Calculated properties

formula  space group  system  functional  E_vac − E_F [eV]
Ni2CaSi2  I4/mmm, tetragonal  (105)-oriented surface, no spin  r2SCAN  3.58